Calculated properties

hexagonal lanthanum(III) oxide (space group P3̄m1, No. 164), Cuᵢ diffusion, +2 charge state, unpaired electrons: 1 | HSE06 (remark: The lowest form's or the saddle's largest moves, in the smaller cell and then in HSE06, add up to over 0.8 Å, so HSE06's value is less sure) | migration barrier (within the (0 0 1) plane) 0.46 eV
Cd1 Cs1 Er1 Te3 (space group Cmcm, No. 63), magnesium on the erbium site | r2SCAN+rVV10 with HSE06 band edges (remark: further charges may be stable; 4f levels left out) | transition level above valence band (0/-1) 0.37 eV | transition level below conduction band (0/-1) 1.83 eV
As2 Ba1 O6 (space group C2/c, No. 15), fluorine on the oxygen site, Wyckoff site 8f, x = 0.18, y = 0.38, z = 0.04 | r2SCAN with HSE06 band edges | transition level above valence band (+1/-1) 3.10 eV | transition level below conduction band (+1/-1) 1.90 eV
h-boron nitride, carbon on the nitrogen site | HSE06 | net spin moment (charge +1) 0 μB | net spin moment (charge 0) 1 μB | net spin moment (charge -1) 0 μB